Calculated properties

crystal, case, theory, remark, zinc-67 quadrupolar coupling C_Q [MHz], quadrupole asymmetry parameter η
low-density non-crystalline InGaZnO4 (mass density 5.53 g/cm³), "Zn atom (bonded to 4 O; 3.18 Å from the defect) at interstitial H (charge -1; as H on metal; nearest metals Ga at 1.5 Å, Ga at 2.5 Å, Ga at 2.6 Å, Zn at 3.2 Å and Ga at 3.4 Å)", r2SCAN, "such values missed their lab check; a learned potential made the glass; usually not the lowest form at this charge; includes a lasting rearrangement of the glass; the sign means little, as η is near 1", -14.2, 0.98